Simulation summary

When Sn migration by the interstitial mechanism in wurtzite ZnO [P63mc] (path: the lowest for long-range travel within one plane, charge +2) is calculated with DFT (PBEsol) (remark: a rival form or path lies close; not checked against measurements), the ΔP_min, lowest principal value of the transition-state elastic dipole tensor less the orientational average of the ground-state one (P > 0 for expansion) is -4.4 eV, the second-largest eigenvalue of the migration dipole tensor P_sad − ⟨Pgs⟩, ground state averaged over its orientations, positive sign for dilation is -2.8 eV and the maximum eigenvalue of the elastic dipole difference P_saddle − ⟨Pgs⟩, with ⟨ ⟩ the average over orientations (positive = expansive) is 1.1 eV.
When cubic NiSbSe [P213] (at the r2SCAN equilibrium geometry) is calculated with r2SCAN+SOC, the mean Fermi velocity vF is 3.91 ×10⁵ m/s.
We ran r2SCAN meta-GGA on trivalent Si center back-bonded to two Si atoms and one O atom near the interface of Si(001)/SiO2/HfO2 (0.6 Å into the Si from interface 1, the upper (001) face of Si against SiO2, total charge 0, reaction: Si-H + H2O → Si-OH + H2) (remark: one path at one site in one model; the products have a lower arrangement; only H's modes are counted, with one too many at the saddle; not checked against measurements) and found that its zero-point energy correction to the forward activation energy, with hydrogen is -0.002 eV, its forward-barrier shift from zero-point motion with deuterium is -0.001 eV, its zero-point contribution to the barrier of the back reaction with hydrogen is 0.115 eV, its ZPE(transition state) − ZPE(final state) for deuterium is 0.081 eV, its ΔE_ZPE (reaction, H) is -0.117 eV and its ΔZPE of reaction for D is -0.082 eV.
When an O atom (bonded to 2 In, 1 Ga and 1 Zn; 2.54 Å from the defect) at an O vacancy holding one H (charge +1; as H on metal; the missing O was bonded to 2 In, 1 Ga and 1 Zn; nearest metals Ga at 2.0 Å, In at 2.3 Å, Zn at 2.3 Å, In at 2.4 Å and Zn at 3.3 Å) in am-InGaZnO4 is calculated with HSE06 on r2SCAN geometries (remark: such values missed their lab check; a learned potential made the glass), the ¹⁷O QCC (C_Q) is 2.39 MHz.